First-principles data

Sc3InO6 (R3); HSE06 hybrid DFT; theoretical band-gap energy 5.42 eV
ordered Mg0.5Cd0.5GeP2 (I-4, tetragonal), (001) in-plane biaxial strain of -2.4%; revTPSS; directionally averaged hole effective mass (harmonic mean) 0.276 m0
Mg2O4Zr (Imma, orthorhombic); DFT (PBE); electron band mass 1.17 m0
ordered WS0.5Se1.5 (P-3m1, trigonal), P-3m1 site ordering, fraction of unlike pairs = 5%; DFT (PBEsol) (remark: doubtful: it includes the strain energy of another functional's geometry); E_form -0.66 eV/atom